Calculated properties

crystal, space group, system, method, remark, result
La2Rh5B4, Fmmm, "Co substituting for Rh (site 1 of 3), 1 in 15", DFT-PBEsol, -, density of states within about 0.4 eV of the Fermi level 0.362 states/eV per atom
W-Mo compound WMo7, R-3m, "neutral W vacancy, cell size N_atoms = 32", DFT-r2SCAN, -, mean outward shift of the defect site's first shell of neighbours -0.015 Å; largest shift of a host atom 0.029 Å
NbMoSe3Te, P-3m1, "Cl substituting for Te, 1 of 6 replaced", r2SCAN+rVV10, -, density of states within about 0.4 eV of the Fermi level 0.387 states/eV per atom
At2Br, C2, -, rVV10, -, energy of formation -0.39 eV per atom
Hf-Zr-Pd compound Hf3ZrPd2, P4mm, "(110) face, 9.3 Å thick layer", rev-vdW-DF2, doubtful: it includes the strain energy of another functional's geometry, surface energy 2.05 J/m²
Ge5Si4C, Imm2, "neutral Si vacancy (site 2 of 4), cell size N_atoms = 50", DFT (LDA), -, density of states within about 0.4 eV of the Fermi level 0.111 states/eV per atom
NiPd2Fe, P4/mmm, -, DFT (LDA), -, net moment 1.11 μB per atom
Nb-Cu-Zn compound Nb2CuZn3, P63/mmc, "Li substituting for Zn, 1 of 18 replaced", DFT-r2SCAN, -, substitution energy 1.05 eV
(11-20) Bi2Sb2Te3 surface, R-3m, 4.4 Å thick layer, MS-B86bl, doubtful: it includes the strain energy of another functional's geometry, surface energy 0.21 J/m²
Pd-Cu-Ga compound PdCu3Ga3, P63/m, "(0001) face, 10.4 Å thick layer", PET-OMAD-S (machine-learned potential), -, surface energy 1.01 J/m²
La3AgO6, P2/m, -, OFR2, -, computed band gap 1.26 eV
indium telluride In2Te, Cmcm, "(100) face, 8.7 Å thick layer", r2SCAN+SOC, -, density of states within about 0.2 eV of the Fermi level 0.330 states/eV per atom